Simulation summary

[transition-state theory on rev-vdW-DF2//r2SCAN+rVV10] bare tungsten(110), reaction Hf(NMe2)4 → C8H23HfN4* + H* (by C-H scission; Hf(NMe2)4 = tetrakis(dimethylamido)hafnium) at a full inhibitor layer of (dimethylamino)dimethyl(octyl)silane (bound by SiMe2(nOct)(NMe2) → SiC11H26N* + CH3*; 1.3 per nm²), 1.48 nm² cell, gas at 10 Pa (remark: not checked against measurements; assumes that the H is carried off; its electronic state is in doubt; with estimated vibrations): log10 of the net rate per site in s⁻¹, ignoring competing reactions (150 °C) = -10.2, log10 of the net rate per site in s⁻¹, ignoring competing reactions (250 °C) = -9.5, log10 of the net rate per site in s⁻¹, ignoring competing reactions (350 °C) = -9.1
[optB88-vdW//r2SCAN+rVV10] SiOCH model surface of methylated a-SiO₂ (2.8 Si-CH₃/nm², 1.4 OH/nm²), reaction Ru(acac)2(CO)2 → Ru(acac)2(CO)* + CO (Ru(acac)2(CO)2 = bis(acetylacetonato)dicarbonylruthenium) at a full inhibitor layer of acetic acid (bound by AcOH + OH* → C2H3O2* + H2O; 0.7 per nm²), 1.45 nm² cell (remark: not checked against measurements; crowded by its periodic images; one patch of a glass that a learned potential made; the slab may have a lower form): activation barrier (from the adsorbed state) = 2.18 eV
[transition-state theory on r2SCAN+rVV10] bare C54 TiSi₂(001) surface, reaction Si-[C3H9Si]* + Hf(NMe2)4 → Si-Hf(NMe2)3* + [C3H9Si]NMe2* (Hf(NMe2)4 = tetrakis(dimethylamido)hafnium) at a full inhibitor layer of (dimethylamino)trimethylsilane (bound by SiMe3(NMe2) → SiC3H9* + C2H6N*; 1.3 per nm²), 1.57 nm² cell, gas at 10 Pa (remark: not checked against measurements; the slab has a lower form; with estimated vibrations): log10 of the net rate per site in s⁻¹, ignoring competing reactions (150 °C) = -20.9, log10 of the net rate per site in s⁻¹, ignoring competing reactions (250 °C) = -18.3, log10 of the net rate per site in s⁻¹, ignoring competing reactions (350 °C) = -16.5
[rev-vdW-DF2//r2SCAN+rVV10] (2×1) oxygen-covered Mo(110) surface (½ ML in threefold sites), inhibitor layer of aniline (bound by aniline → C6H6N* + ½ H2), 1.82 nm² cell (remark: r2SCAN+rVV10 missed its lab check on layers' densities and losses): reaction energy per added molecule (from 0 to 0.6 per nm²) = -1.21 eV
[optB88-vdW//r2SCAN+rVV10] fully H-covered 4H-SiC(0001) with one adatom on each top Si site, reaction Si-H* + Hf(MeCp)2Me(OMe) → Si-Hf(MeCp)2(OMe)* + CH4 (Hf(MeCp)2Me(OMe) = methoxo(methyl)bis(methylcyclopentadienyl)hafnium), 0.98 nm² cell (remark: not checked against measurements; on the hexagonally stacked one of this polytype's two terraces): reaction energy (from the separated reactants to the adsorbed products) = -0.20 eV, reaction energy (from the separated reactants to the separated products) = 0.06 eV, desorption energy of the gaseous product = 0.26 eV
[r2SCAN+rVV10] clean TiN(100) surface, reaction Mo(cht)(CO)3 → C10H7MoO3* + H* (by C-H scission, on the surface's metal atoms; Mo(cht)(CO)3 = tricarbonyl(cycloheptatriene)molybdenum) at a full inhibitor layer of acetylacetone (enol) (bound by Hacac → C5H7O2* + ½ H2; 3.4 per nm²), less one molecule per cell,, 1.78 nm² cell (remark: not checked against measurements; an unconfirmed saddle): transition-state energy (relative to the separated reactants) = 1.62 eV, activation barrier (from the adsorbed state) = 2.45 eV, shift of the transition-state energy by the inhibitor (inhibited less uninhibited surface, each at its best site) = 2.34 eV
[transition-state theory on rev-vdW-DF2//r2SCAN+rVV10] bare iridium(111), bis(ethylcyclopentadienyl)ruthenium adsorbed on a full inhibitor layer of aniline (bound by aniline → aniline*; 1.3 per nm²), less one molecule per cell,, 1.59 nm² cell (remark: not checked against measurements; with estimated vibrations): Arrhenius activation energy of molecular desorption (250 °C) = 0.97 eV, log10 of the rate constant of molecular desorption in s⁻¹ (150 °C) = 6.7, log10 of the rate constant of molecular desorption in s⁻¹ (250 °C) = 8.9, log10 of the rate constant of molecular desorption in s⁻¹ (350 °C) = 10.4
[rev-vdW-DF2//r2SCAN+rVV10] hydroxylated monoclinic ZrO2(-111), with 4.5 bridging OH per nm², carrying the product of O-H* + Ru(EtCp)(dmpd) → O-Ru(EtCp)* + Hdmpd, reaction Ru(EtCp)* + H2 → RuH* + EtCpH, 1.33 nm² cell (remark: not checked against measurements): reaction energy (from the separated reactants to the separated products) = 2.78 eV
[transition-state theory on r2SCAN+rVV10] amorphous Si₃N₄ surface with 4.3 NH₂ nm⁻² and 4.3 NH nm⁻², MoO2Cl2 adsorbed on a full inhibitor layer of octylphosphonic acid (bound by OctPO3H2 + NH2* → PC8H18O3* + NH3; 4.3 per nm²), less one molecule per cell,, 1.16 nm² cell (remark: not checked against measurements; one patch of a glass that a learned potential made; the reference layer relaxed to a lower form; the slab has a lower form; with estimated vibrations): log10 of the rate constant of molecular desorption in s⁻¹ (250 °C) = 12.5
[HSE06-D3(BJ)//r2SCAN+rVV10] H/Si(110) (1 H on each first-layer Si), reaction Si-H* + Hf(MeCp)2Me(OMe) → Si-Hf(MeCp)2Me* + MeOH (Hf(MeCp)2Me(OMe) = methoxo(methyl)bis(methylcyclopentadienyl)hafnium), 1.25 nm² cell (remark: r2SCAN+rVV10 missed its lab check on barriers; a lower path may exist; the saddle may be that of another motion): activation barrier (from the adsorbed state) = 2.03 eV, transition-state energy (relative to the separated reactants) = 1.31 eV
[transition-state theory on r2SCAN+rVV10] disordered RuO₂ on Ru(0001) with an OH density of 3.8 nm⁻² (ruthenium native-oxide model), reaction C2H3O2* + H2 → AcOH + H* at a full inhibitor layer of acetic acid (bound by AcOH + OH* → C2H3O2* + H2O; 3.8 per nm²), 1.57 nm² cell, gas at 10 Pa (remark: this method missed its lab check on layers' densities and losses; one patch of a glass that a learned potential made): Arrhenius activation energy of the reaction from the adsorbed state (250 °C) = 0.70 eV, log10 of the prefactor of the reaction from the adsorbed state in s⁻¹ (250 °C) = 12.3, log10 of the rate constant of the reaction from the adsorbed state in s⁻¹ (250 °C) = 5.6, Arrhenius activation energy of desorption of the gaseous product (250 °C) = 0.65 eV, log10 of the prefactor of desorption of the gaseous product in s⁻¹ (250 °C) = 18.5, log10 of the rate constant of desorption of the gaseous product in s⁻¹ (250 °C) = 12.2
[r2SCAN+rVV10] bare cubic-phase TaN(100) with a distortion, reaction Mo(cht)(CO)3 → Mo(cht)(CO)2* + CO* (Mo(cht)(CO)3 = tricarbonyl(cycloheptatriene)molybdenum), 1.54 nm² cell (remark: not checked against measurements; a structure isn't fully relaxed; the ideal slab's distortion is peculiar to this cell): reaction energy (from the separated reactants to the adsorbed products, with the surface annealed) = -3.10 eV
[transition-state theory on r2SCAN+rVV10] hydroxylated wurtzite ZnO(0001), with 5.6 bridging OH per nm², reaction O-H* + RuCp2 → O-Ru(C5H5)* + CpH (RuCp2 = bis(cyclopentadienyl)ruthenium), 1.08 nm² cell, gas at 10 Pa (remark: not checked against measurements; the polar slab has an unscreened field): Arrhenius activation energy of desorption of the gaseous product (250 °C) = 0.90 eV, log10 of the prefactor of desorption of the gaseous product in s⁻¹ (250 °C) = 18.3, log10 of the rate constant of desorption of the gaseous product in s⁻¹ (250 °C) = 9.6
[transition-state theory on rev-vdW-DF2//r2SCAN+rVV10] bare rhodium(111), MoCl5 adsorbed on a full inhibitor layer of (dimethylamino)trimethylsilane (bound by SiMe3(NMe2) → SiC5H14N* + ½ H2; 2.0 per nm²), 0.99 nm² cell, gas at 10 Pa (remark: not checked against measurements; its electronic state is in doubt; r2SCAN+rVV10's magnetism here may be an artefact; the inhibitors move aside, over an unknown barrier; with estimated vibrations): log10 of the equilibrium fractional coverage by the intact molecule, ignoring reactions (400 °C) = 0.0
[r2SCAN+rVV10] non-crystalline HfO₂ with 6.7 surface OH groups per square nanometer, reaction O-H* + HfCp(OMe)3 → O-Hf(OMe)3* + CpH (HfCp(OMe)3 = (cyclopentadienyl)trimethoxohafnium) at a full inhibitor layer of acetic acid (bound by AcOH + OH* → C2H3O2* + H2O; 6.7 per nm²), less one molecule per cell,, 1.19 nm² cell (remark: not checked against measurements; a surface atom is drawn up, over an unknown barrier; one patch of a glass that a learned potential made): reaction energy (from the separated reactants to the adsorbed products) = -0.44 eV, reaction energy (from the separated reactants to the separated products) = -0.28 eV
[optB88-vdW//r2SCAN+rVV10] bare ruthenium(0001), TiBr4 adsorbed on a full inhibitor layer of aniline (bound by aniline → C6H6N* + ½ H2; 1.9 per nm²), less one molecule per cell,, 1.57 nm² cell (remark: not checked against measurements; a better pose may have been missed): molecular adsorption energy (negative if bound) = -1.26 eV
[r2SCAN+rVV10] wurtzite CoO(0001) with 5.7 bridging OH per nm² (a model of cobalt's native oxide), carrying the product of O-H* + Mo(NtBu)2(NMe2)2 → O-Mo(NtBu)2(NMe2)* + HNMe2, reaction Mo(NtBu)2(NMe2)* + H2 → MoH(NtBu)(NHtBu)(NMe2)*, 1.40 nm² cell (remark: the reference surface relaxed to a lower form): length of the new H-N bond in the product = 1.01 Å, length of the new Mo-H bond in the product = 1.72 Å
[ωB97M-V//r2SCAN+rVV10] non-crystalline Al₂O₃ with 7.2 surface OH groups per square nanometer, reaction O-H* + MoO2(acac)2 → O-MoO2(acac)* + Hacac (MoO2(acac)2 = bis(acetylacetonato)dioxomolybdenum) at a full inhibitor layer of acetic acid (bound by AcOH + OH* → C2H3O2* + H2O; 5.4 per nm²), 1.11 nm² cell (remark: not checked against measurements; crowded by its periodic images; one patch of a glass that a learned potential made; the inhibitors move aside, over an unknown barrier; the reference layer relaxed to a lower form; the slab has a lower form): activation barrier (from the adsorbed state) = 2.73 eV
[rev-vdW-DF2//r2SCAN+rVV10] bare Cu(111), reaction HfCl4 → HfCl3* + Cl* at a full inhibitor layer of butyltrihydroxysilane (bound by Si(nBu)(OH)3 → SiC4H11O3* + ½ H2; 5.4 per nm²), 1.48 nm² cell (remark: not checked against measurements; includes a rearrangement of the surface; other bonds change too; the reference layer relaxed to a lower form): reaction energy (from the separated reactants to the adsorbed products) = 0.69 eV
[transition-state theory on ωB97M-V//r2SCAN+rVV10] amorphous MoO₃, OH coverage 4.1 nm⁻² (native MoOx model), reaction C2H3O2* + H2O → AcOH + OH* at a full inhibitor layer of acetic acid (bound by AcOH + OH* → C2H3O2* + H2O; 4.1 per nm²), 1.46 nm² cell, gas at 10 Pa (remark: r2SCAN+rVV10 missed its lab check on layers' densities and losses; an upper limit; from a constrained structure, not a true saddle; one patch of a glass that a learned potential made; with estimated vibrations): Arrhenius activation energy of the reaction from the adsorbed state (250 °C) = 0.66 eV, log10 of the rate constant of the reaction from the adsorbed state in s⁻¹ (250 °C) = 7.5, log10 of the reaction probability per collision (250 °C) = -4.6
[transition-state theory on r2SCAN+rVV10] bare Co(0001), reaction C2H5O* + H2 → EtOH + H* at a full inhibitor layer of ethanol (bound by EtOH → C2H5O* + ½ H2; 5.4 per nm²), 1.47 nm² cell, gas at 10 Pa (remark: this method missed its lab check on layers' densities and losses; a bond of the adsorbed molecule is much longer than in the gas): Arrhenius activation energy of the reaction from the adsorbed state (250 °C) = 0.53 eV, log10 of the prefactor of the reaction from the adsorbed state in s⁻¹ (250 °C) = 13.0, log10 of the rate constant of the reaction from the adsorbed state in s⁻¹ (250 °C) = 7.9
[transition-state theory on rev-vdW-DF2//r2SCAN+rVV10] a-WO₃ surface (4.1 OH nm⁻²) representing the native oxide of tungsten, tetrakis(dimethylamido)molybdenum adsorbed, 1.46 nm² cell (remark: not checked against measurements; one patch of a glass that a learned potential made): Arrhenius activation energy of molecular desorption (250 °C) = 1.65 eV, log10 of the rate constant of molecular desorption in s⁻¹ (150 °C) = 1.5, log10 of the rate constant of molecular desorption in s⁻¹ (250 °C) = 5.3, log10 of the rate constant of molecular desorption in s⁻¹ (350 °C) = 7.8, log10 of the rate constant of molecular desorption in s⁻¹ (450 °C) = 9.6